According to r2SCAN+D4, ferroelectric LiTaO3 in R3c has a ρ of 7.50 g/cm3 and a formation energy ΔEcp relative to the most competing phases of -39 meV per atom. Measurements on it find a density of 7.45 g/cm³ (3m, single crystal).
At the r2SCAN+rVV10 level, chalcopyrite ZnSnP2 in I-42d shows a ρ of 4.57 g/cm3, a formation energy ΔEcp relative to the most competing phases of -31 meV per atom and a cohesive energy of 3.32 eV per atom. In experiments on it, the density is 4.52 g/cm³ (chalcopyrite, 298 K, X-ray).
At the r2SCAN meta-GGA level, Ba₃Nb₆Si₄O₂₆ in P31m (no spin) shows a ρ of 4.51 g/cm3 and a cohesive energy of 6.63 eV per atom.
At the r2SCAN meta-GGA level, GdPb₃ in Pm3̄m shows a ρ of 11.23 g/cm3, a formation energy ΔEcp relative to the most competing phases of 5 meV per atom and a cohesive energy of 3.50 eV per atom.
At the r2SCAN meta-GGA level, ordered Mg₀.₂₅Cd₀.₅Zn₀.₂₅O in Imma shows a ρ of 6.98 g/cm3, a formation energy ΔEcp relative to the most competing phases of 77 meV per atom and a cohesive energy of 3.79 eV per atom.
According to r2SCAN meta-GGA, Sr₄Pd₃Hg in Pmm2 has a ρ of 6.27 g/cm3, a formation energy ΔEcp relative to the most competing phases of 5 meV per atom and a D(EF) of 0.50 per eV per atom.
According to r2SCAN meta-GGA, RaSc(BO₃)F₂ in P6̄2c has a ρ of 5.57 g/cm3, a formation energy ΔEcp relative to the most competing phases of 29 meV per atom and a cohesive energy of 6.29 eV per atom.
At the DFT-LDA level, V₂Cu in I4/mmm shows a ρ of 7.46 g/cm3, a formation energy ΔEcp relative to the most competing phases of 201 meV per atom and a D(EF) of 1.83 per eV per atom.
At the r2SCAN+rVV10 level, PTeS₃ in P2₁/m shows a ρ of 3.58 g/cm3, a formation energy ΔEcp relative to the most competing phases of 220 meV per atom, a cohesive energy of 2.99 eV per atom and a D(EF) of 0.19 per eV per atom.
According to r2SCAN meta-GGA, NaCaYWO₆ in P2₁ has a ρ of 5.64 g/cm3, a formation energy ΔEcp relative to the most competing phases of 6 meV per atom and a cohesive energy of 6.21 eV per atom.
According to HSE06 hybrid DFT, SrZrP2 in R-3m has a ρ of 4.37 g/cm3 and a formation energy ΔEcp relative to the most competing phases of -4 meV per atom.
According to r2SCAN meta-GGA, Ta₅Al₃B in P6₃/mcm has a ρ of 11.80 g/cm3, a formation energy ΔEcp relative to the most competing phases of -4 meV per atom, a cohesive energy of 6.75 eV per atom and a D(EF) of 0.24 per eV per atom.
According to r2SCAN meta-GGA, DyRuB₂ in Pnma has a ρ of 9.58 g/cm3, a formation energy ΔEcp relative to the most competing phases of -3 meV per atom and a D(EF) of 0.63 per eV per atom.
At the r2SCAN+rVV10 level, In₃SbS₆ in P2₁/m shows a ρ of 4.53 g/cm3, a formation energy ΔEcp relative to the most competing phases of 32 meV per atom and a cohesive energy of 3.55 eV per atom.
According to r2SCAN+rVV10, Cd₂ZnSe₃ in Cc has a ρ of 5.56 g/cm3, a formation energy ΔEcp relative to the most competing phases of 5 meV per atom and a cohesive energy of 2.83 eV per atom.
At the HSE06 hybrid DFT level, Zn8TeSe7 in F-43m shows a ρ of 5.23 g/cm3 and a formation energy ΔEcp relative to the most competing phases of 13 meV per atom.
At the r2SCAN meta-GGA level, Cu₆Au₅Si in Immm shows a ρ of 13.60 g/cm3, a formation energy ΔEcp relative to the most competing phases of 34 meV per atom, a cohesive energy of 3.79 eV per atom and a D(EF) of 0.26 per eV per atom.
At the r2SCAN meta-GGA level, Li2Pd2Ge in R-3m shows a ρ of 7.18 g/cm3, a formation energy ΔEcp relative to the most competing phases of 23 meV per atom, a cohesive energy of 3.59 eV per atom and a D(EF) of 0.29 per eV per atom.
According to revTPSS, Pd₅CuIn₂ in Pbam has a ρ of 11.22 g/cm3 and a D(EF) of 0.32 per eV per atom.
According to r2SCAN+U+rVV10, NaMn₃Br₈ in C2/m has a ρ of 4.24 g/cm3, a formation energy ΔEcp relative to the most competing phases of 41 meV per atom and a D(EF) of 0.48 per eV per atom.
According to r2SCAN meta-GGA, ordered Mg₀.₄Cd₀.₂Zn₀.₄Te in I4̄m2 has a ρ of 4.83 g/cm3, a formation energy ΔEcp relative to the most competing phases of 15 meV per atom and a cohesive energy of 2.63 eV per atom.
At the r2SCAN meta-GGA level, Sc5Sb4S in I4/m shows a ρ of 5.17 g/cm3, a formation energy ΔEcp relative to the most competing phases of 44 meV per atom, a cohesive energy of 4.61 eV per atom and a D(EF) of 0.26 per eV per atom.
According to r2SCAN meta-GGA, Sc₃RuC₄ in Immm has a ρ of 5.12 g/cm3, a formation energy ΔEcp relative to the most competing phases of -93 meV per atom, a cohesive energy of 6.69 eV per atom and a D(EF) of 0.32 per eV per atom.
According to DFT (PBEsol), TiV₂ in I4/mmm has a ρ of 5.85 g/cm3, a formation energy ΔEcp relative to the most competing phases of 42 meV per atom and a D(EF) of 1.48 per eV per atom.